| Formula | System | Method | Remark | Result |
|---|---|---|---|---|
| clean (0001) surface of ruthenium | surface Ru atom (bonded to 9 Ru, and to 2 C of the adsorbate; 0.1 Å below the adsorbate-free surface's top heavy atom; one of 3 alike) beside the adsorbed product of the step C5H5* → C5H4* + H* (earlier: Cp is adsorbed alone), at a coverage of 0.99/nm² | r²SCAN ΔSCF on r²SCAN+rVV10 geometries | its lab check passed, but had no case like this; the product may have lower forms | Ru 3d5/2 binding energy (referenced to the Fermi level, calibrated to one measured line) 279.79 eV; Ru 3d5/2 binding energy shift relative to the substrate peak -0.21 eV; initial-state Ru 3d5/2 chemical shift referenced to the substrate signal -0.19 eV; ΔBE_final(Ru 3d5/2) vs. substrate peak -0.02 eV |
| pristine RuAl(110) | surface Ru atom (bonded to 6 Al and 4 Ru, and to I of the adsorbate; 0.1 Å above the adsorbate-free surface's top heavy atom; one of 4 alike) beside intact adsorbed SiI4, at a coverage of 1.00/nm² | RPBE ΔSCF on r²SCAN+rVV10 geometries | its lab check passed, but had no case like this; its calibration, in a metal, may not carry over; at best metastable, as a reacted form is lower | Ru 3d5/2 binding energy (referenced to the Fermi level, calibrated to one measured line) 278.68 eV |